DFT (LDA) run on scheelite-type lithium scandium tetrafluoride(001), slab thickness = 7.5 Å finished: ionization potential = 9.3 eV
DFT-HSE06 run on GdZnPO(112̄0) in #166, slab thickness = 7.8 Å finished: ionization potential = 4.4 eV
DFT-PBEsol run on Bi₂Te₂Se(100) in #11, slab thickness = 12.3 Å finished: ionization potential = 5.0 eV
DFT (LDA) run on BaCuBi(110) in #109, slab thickness = 8.3 Å finished: ionization potential = 3.3 eV
MS1 run on Rb₂LiRhBr₆(112̄0) in #164, slab thickness = 14.5 Å finished: ionization potential = 6.0 eV
DFT-r2SCAN run on MgCd2Hg2Se5 in I-4m2, (100) surface, 4.3 Å film finished: ionization potential = 5.7 eV
DFT-r2SCAN run on Ca2Au2AsSb in P3m1, (11-20) surface, 6.8 Å film finished: ionization potential = 4.6 eV
rev-vdW-DF2 run on ordered W₀.₅Mo₀.₅O₃ in #6, two-dimensional (2D) nanosheet, 2-layer slab (remark: doubtful) finished: ionization potential = 9.0 eV